Within DD-PBE0 on HSE06 geometries, a Pt$_\text{Si}$-C$_\text{i}$ pair in c-Si (charge +1, spin 1/2, about Cs symmetry) is found to have an integrated spin density summed over all C sites of 0.50 electrons, an integrated spin density summed over all Pt sites of 0.01 electrons and an integrated spin density summed over all Si sites of 0.49 electrons.
Within LAK on r²SCAN geometries, an In atom (bonded to 6 O at 2.10 to 2.25 Å) in amorphous 2:2:1 indium-gallium-zinc oxide (defect-free, quenched sample 8) (remark: such values missed their lab check, which had only other elements; a learned potential made the glass) is found to have a ¹¹⁵In NQCC (C_Q) of 127 MHz.
Within LAK, Zr2Al3 (Fdd2) (r2SCAN structure, axes c < a < b) is found to have a ballistic conductance per unit area across the (001) plane of 0.480 ×10¹⁵ S/m², a ballistic conductance per unit area across the (100) plane of 0.358 ×10¹⁵ S/m², a ballistic conductance per unit area across the (010) plane of 0.309 ×10¹⁵ S/m², a ballistic conductance per unit area across the (110) plane of 0.337 ×10¹⁵ S/m², a ballistic conductance per unit area across the (101) plane of 0.443 ×10¹⁵ S/m² and a ballistic conductance per unit area across the (011) plane of 0.458 ×10¹⁵ S/m².
The reaction Si-O + CH3OH → Si-OCH3 + H-O of one molecule with one Si-O bond in organosilicate glass (SiCOH) with two methyl groups to three Si (modelled as Si27C18O45H54) (at one 1.63 Å bond picked for a low transition state and for a low product, with the attacked Si bonded to 4 O, and the leaving O to 2 Si at an angle of 126° to the bond) was studied in rev-vdW-DF2 on r²SCAN+rVV10 geometries (remark: barely checked against measurements; the glass is a bond-switching model; probably about 0.2 eV too low, to judge by coupled cluster on molecules), where its saddle-point energy (isolated molecule + pristine glass taken as zero) equals 0.70 eV and its reaction barrier measured from the molecule's most stable state beside the bond equals 1.18 eV.
Within HSE06 on r²SCAN+rVV10 geometries, sphalerite-structure Al$_{0.67}$Sc$_{0.33}$N:In (16.7 at.% of cations) (stress-free, one quasi-random Al24Sc16In8N48 cell) (remark: not checked against measurements) is found to have a valence band offset relative to the wurtzite phase (anion-aligned) of -0.13 eV and a shift of the conduction band minimum from its wurtzite-phase value, referenced to the anions of -0.20 eV.
Within HSE06 (relaxed in HSE06), an interstitial O2 molecule in amorphous In-Ga-Zn oxide (In:Ga:Zn = 1:1:2) (at a site beside a void where it rests at charge 0 as a triplet O2 molecule, with O bonded to no metal, and O bonded to no metal) (remark: a learned potential made the glass; not checked against measurements, and a related check on crystals missed; one site in one model; includes a lasting rearrangement of the glass) is found to have a U_eff of -0.31 eV.
an M-phase (P21/c) HfO$_{2}$ (011) film with 8 layers of metal ions and vacuum on both sides (bare) was studied in r²SCAN+rVV10 (remark: not checked against measurements), where its cation layer 1–2 spacing (surface layer = 1, avg. of both sides) equals 1.253 Å, its cation layer 2–3 spacing (surface layer = 1, avg. of both sides) equals 2.273 Å, its cation layer 3–4 spacing (surface layer = 1, avg. of both sides) equals 1.472 Å and its cation layer 4–5 spacing (surface layer = 1, avg. of both sides) equals 2.177 Å.
A Ga atom (bonded to 4 O; 3.34 Å from the defect) at an O vacancy (charge +2; the missing O was bonded to 2 In, 1 Ga and 1 Zn; nearest metals In at 2.0 Å, Zn at 2.1 Å, Ga at 2.3 Å, In at 2.8 Å and In at 2.8 Å) in InGaZnO$_{4}$ quenched into the amorphous state at 3 K ps⁻¹ was studied in HSE06 on r²SCAN geometries (remark: such values missed their lab check; a learned potential made the glass; includes a lasting rearrangement of the glass), where its C_Q(⁷¹Ga) equals 25.1 MHz.
the dissociation step *CHCHCCH → *CHCHC + *CH on the (211) facet of Rh was studied in optB88-vdW//rev-vdW-DF2 (remark: the same calculation in rev-vdW-DF2 missed its lab check), where its forward activation barrier from the adsorbed reactant equals 0.62 eV.
The band of the O-H stretch of hydrogen-bonded OH bonded to Si (one mode per cell) at the reacting site before the step O-H* + O-HfCl3* → (O)2HfCl2* + HCl (earlier: HfCl4 binds at O-H and loses Cl as HCl) on SiO$_{2}$ (amorphous, surface OH: 4.1 nm⁻²) (1.5 nm² cell) was studied in rev-vdW-DF2 (remark: not checked against measurements; one small patch, and a learned potential made the glass), where its surface-normal component of the infrared intensity per cell equals 21 km/mol.
Zn/Ti co-substituted wurtzite AlN with cation-site fractions of 16.7% Zn and 16.7% Ti ((0001) film at -2% biaxial strain, one quasi-random Al32Zn8Ti8N48 cell) was studied in r²SCAN+rVV10, where its effective number of nearest neighbors of Al equals 3.9, its d$_{mean}$(Al), bond length equals 1.874 Å, its effective number of nearest neighbors of Zn equals 3.9, its d$_{mean}$(Zn), bond length equals 2.003 Å, its effective number of nearest neighbors of Ti equals 3.9 and its d$_{mean}$(Ti), bond length equals 1.906 Å.
Within HSE06 ΔSCF on r²SCAN geometries, an In atom (neighbours O at 2.12, 2.14, 2.21, 2.28 and 2.37 Å; H at 1.82 Å; nearest metal Zn at 3.06 Å; 1.82 Å from the defect) at interstitial H (charge -1; as H on metal; nearest metals In at 1.8 Å, In at 2.0 Å, Ga at 2.1 Å, In at 2.6 Å and In at 3.5 Å) in amorphous 4:2:3 indium-gallium-zinc oxide (remark: not checked against measurements; a learned potential made the glass; usually not the lowest form at this charge; without the cell's charged background, about 0.2 eV higher per unit of positive charge) is found to have a core-electron binding energy shift ΔCEBE of In 3d from the In mean in the defect-free film of -0.24 eV.
Within PBEsol on rescaled r²SCAN geometries, H migration by the interstitial mechanism in Ta2N (P-31m) (remark: not checked against measurements; reaching this path from the most stable site may cost more) is found to have an E$_{m}$ in the (001) plane (w/o ZPE) of 0.54 eV and a diffusion barrier in the (001) plane with r2SCAN zero-point correction of 0.62 eV.
SrTiO$_{3}$ in the perovskite structure with 1 Sc and 1 F substituting for Ti and O, respectively, per 4 f.u. (lowest arrangement found, stress-free, space group P1, pseudocubic axes a ≤ b ≤ c, single domain at 0 K and fixed strain) was studied in DFT-PBEsol (remark: the same calculation in r2SCAN+rVV10 missed its lab check; functionals disagree on how polar it is; the cell is polar, so this may be a frozen ferroelectric's response; omits the quantum motion that keeps real SrTiO3 non-polar), where its relative permittivity ε$_{r}$ in the a direction from the D–E chord between ±1 MV/cm equals 109, its electric-field-induced polarisation at 1 MV/cm along the stiffer of the ±a directions equals 9.44 μC/cm2, its stored energy density at 1 MV/cm along a (stiffer field polarity) equals 4.08 J/cm³, its polarization change ΔP along a under 1 MV/cm applied in the dielectrically softer sense equals 9.75 μC/cm2 and its energy storage density (ESD) at 1 MV/cm in the softer of the ±a directions equals 4.23 J/cm³.
The band of the rock of SiH3 bonded to Si (mixed with the motion of the slab's own bonds; 4 modes per cell) at the reacting site after the step Si2H6(g) → SiH3* + SiH3* (at the two atoms of one dimer (bare Si and bare Si)) on Si$_{0.5}$Ge$_{0.5}$(001)-2×1:H (termination intact outside the reaction site) (2.5 nm² cell) was studied in r²SCAN+rVV10 (remark: the product may have lower forms), where its relative weight of the specified vibration in the band equals 77 %.
Within PBE0-D3(BJ)/SMD//B3LYP-D4 with no outer waters and a literature proton hydration energy, the aqueous equilibrium [HfCl(OH)3(H2O)2] ⇌ [HfCl(OH)4(H2O)]⁻ + H⁺ (remark: the same calculation in ωB97M-V/SMD missed its lab check; the method's mean absolute error on like measurements is 4.1 log units) is found to have an acid dissociation constant (pKa) at 25 °C of 8.3.
A Ga atom (neighbours O at 1.84, 1.87 and 1.90 Å; nearest metal Ga at 3.07 Å; 1.71 Å from the defect) with the most spin in its sphere at an O vacancy holding one H (charge 0; as H on metal; the missing O was bonded to 3 Ga; nearest metals Ga at 1.7 Å, Ga at 1.9 Å, Ga at 2.5 Å, Ga at 3.3 Å and Ga at 3.3 Å) in amorphous Ga2O3 was studied in DFT-r2SCAN (remark: not checked against measurements; a learned potential made the glass; this method's Ga and In couplings were 30 to 70% too small in two measured radicals; the isotropic part lacks core polarization; this form is never the stable one in HSE06), where its isotropic component of the ⁶⁹Ga hyperfine coupling tensor equals 3974 MHz, its gallium-69 principal hyperfine value of least magnitude equals 3888 MHz, its principal value of A(⁶⁹Ga) with the second-largest magnitude equals 3888 MHz and its largest-magnitude ⁶⁹Ga A-tensor principal component equals 4145 MHz.
Within PBE0-D3(BJ)//ωB97X-D3(BJ), the gas-phase dissociation HfCp(OH)3 → Hf(OH)3 + Cp (remark: not checked against measurements) is found to have a D_0 of 4.03 eV.
An In atom (neighbours O at 2.13, 2.17, 2.20, 2.20, 2.26 and 2.27 Å; nearest metal Zn at 3.18 Å; 4.9 Å from the defect) at an O vacancy holding one H (charge 0; as H on metal; the missing O was bonded to 3 In; nearest metals In at 2.0 Å, In at 2.2 Å, In at 2.4 Å, Zn at 3.4 Å and Zn at 3.5 Å) in amorphous 3:1:2 indium-gallium-zinc oxide was studied in LAK on r²SCAN geometries (remark: not checked against measurements; a learned potential made the glass; it may ionize in a larger cell; the isotropic part lacks core polarization; this form is never the stable one in HSE06), where its isotropic hyperfine parameter a for In-115 equals 59.5 MHz, its A$_{min}$(¹¹⁵In) (hyperfine principal value of smallest magnitude) equals 58.6 MHz, its ¹¹⁵In hyperfine coupling tensor principal component (intermediate in magnitude) equals 58.7 MHz and its ¹¹⁵In HFCC (largest-magnitude principal component) equals 61.3 MHz.
Within CCSD(T)//ωB97X-D3(BJ), dissociative electron ionisation of isolated Se(CF$_{3}$) (products: Se⁺, CF$_{3}$, 2 e⁻) (remark: not checked against measurements) is found to have a thermodynamic threshold energy at 0 K of 12.17 eV.
Within r²SCAN + Landauer transport, the Σ5 (001) twist grain boundary in CsCl-type IrAl (remark: this method missed its lab check on pure metals' clean boundaries; a lower structure may exist; may not be converged) is found to have an areal resistance of 14.7 fΩ m², a mean electron reflectance of 82.7 % and a specific Landauer conductance (per unit area) of 0.05629 ×10¹⁵ S/m².
A surface Ga atom (bonded to 3 N, and to N of the adsorbate; 1.8 Å below the adsorbate-free surface's top heavy atom) beside the adsorbed product of the step NH2* + aniline → NHPh* + NH3 on GaN(10$\bar{1}$0) fully covered with Ga-NH$_{2}$ and N-H groups (one NH$_{2}$ per top Ga, one H per top N) (coverage 1.01 per nm²) was studied in r²SCAN on r²SCAN+rVV10 geometries (remark: the product may have lower forms), where its ground-state QTAIM charge of Ga equals 1.65 e and its Bader charge of Ga with the core hole (hole charge included) equals 1.98 e.
Glide on (0001) with slip vector 1/3[2$\bar{1}$$\bar{1}$0] in SiC (P6$_{3}$mc, hexagonal) (in the shuffle set) was studied in PBEsol on r²SCAN geometries (remark: not checked against measurements), where its unstable stacking fault energy γ$_{usf}$ with relaxation only normal to the slip plane equals 3851 mJ/m².
Within DFT-r2SCAN, a vanadium-for-Cu substitution in CuAl$_{2}$ (I4/mcm, tetragonal) (remark: it's magnetic in only some functionals) is found to have a relaxation volume in a 192-site supercell of 7.2 Å3, a shortest defect–Cu distance of 2.43 Å, a QTAIM charge of the V defect atom of -0.27 e and a m$_{loc}$(V defect), sign relative to the total moment of the cell of 1.46 μB.
The reaction C4H12NSi* + H2O → C4H13NOSi + H* at a full inhibitor layer of bis(dimethylamino)dimethylsilane (bound by SiMe2(NMe2)2 + H* → SiC4H12N* + C2H7N; 1.4 per nm²) on Cu2O(100) with 5.6 bridging OH per nm² (a model of copper's native oxide) (1.43 nm² cell, gas at 10 Pa) was studied in transition-state theory on optB88-vdW//r²SCAN+rVV10 (remark: r2SCAN+rVV10 missed its lab check on layers' densities and losses; with estimated vibrations), where its log10 of the net turnover frequency in s⁻¹ at 150 °C, neglecting competing reactions equals -13.6, its log10 of the net turnover frequency in s⁻¹ at 250 °C, neglecting competing reactions equals -10.9, its log10 of the net turnover frequency in s⁻¹ at 350 °C, neglecting competing reactions equals -9.2 and its log10 of the net turnover frequency in s⁻¹ at 450 °C, neglecting competing reactions equals -7.8.
dissociative attachment (e + RuF → Ru + F⁻, gas phase) was studied in r²SCAN-D4//ωB97X-D3(BJ) (remark: not checked against measurements; includes a large, rough spin-orbit shift; an atom's spin-orbit lowering may be too small), where its thermodynamic threshold energy at 0 K equals 1.09 eV.
Within rev-vdW-DF2, the reaction CH3CH2CH3* → CH3CH2CH2* + H* on Al-terminated Al3Ta(110) is found to have a C-H separation at the saddle point for the dissociating bond of 1.67 Å, a ν$_{imag}$ of the transition state (magnitude, slab frozen) of 1187 cm^-1, a net QTAIM charge on the adsorbate in the transition state of -0.98 e and a zero-point vibrational energy correction to the forward reaction barrier of -0.18 eV.
An O atom (bonded to 2 In, 1 Ga and 1 Zn; 2.59 Å from the defect) at an O vacancy holding two H (charge 0; as two H on metals; the missing O was bonded to 2 In and 2 Zn; nearest metals Zn at 2.0 Å, In at 2.1 Å, In at 2.2 Å, Zn at 2.5 Å and Zn at 3.4 Å) in amorphous 2:1:1 indium-gallium-zinc oxide was studied in LAK on r²SCAN geometries (remark: such values missed their lab check; a learned potential made the glass), where its ¹⁷O quadrupolar coupling constant C_Q equals -2.71 MHz.
the gas-phase dissociative electron attachment e⁻ + BMe2(NH3) → BMe2⁻ + NH3 was studied in r²SCAN-D4//ωB97X-D3(BJ) (remark: not checked against measurements), where its thermodynamic threshold energy at 0 K equals 1.00 eV.
the gas-phase reaction Nb(OEt)5 + HF → NbF(OEt)4 + EtOH was studied in PBE0-D3(BJ), where its magnitude of the imaginary vibrational frequency at the first-order saddle point equals 128 cm^-1, its interatomic distance between fluorine and hydrogen in the transition state, for the bond that breaks equals 1.046 Å, its interatomic distance between niobium and oxygen in the transition state, for the bond that breaks equals 2.063 Å, its interatomic distance between oxygen and hydrogen in the transition state, for the bond that forms equals 1.337 Å and its interatomic distance between niobium and fluorine in the transition state, for the bond that forms equals 2.427 Å.
Within r²SCAN ΔSCF on r²SCAN+rVV10 geometries, a Mg atom (bonded to 5 C, and to 2 Ni and Si of the surface) of intact adsorbed MgCp2 on NiSi(010) (clean surface, Pnma indexing, b = shortest axis) (coverage 0.89 per nm²) (remark: its lab check passed, but had no case like this; the thin slab distorts; the surface is metastable, as it has a lower form; partly dissociated, with a bond stretched by over 18%; its calibration, in a metal, may not carry over; at best metastable, as a reacted form is lower) is found to have an E$_{B}$(Mg 2p3/2) (E$_{F}$ = 0, calibrated to one experimental line) of 50.50 eV.
the gas-phase dissociative ionization e⁻ + HfCpBr → HfBr⁺ + Cp + 2 e⁻ was studied in PBE0-D3(BJ)//ωB97X-D3(BJ) (remark: not checked against measurements; a ground state's spin is unsure), where its thermodynamic threshold energy at 0 K equals 11.59 eV.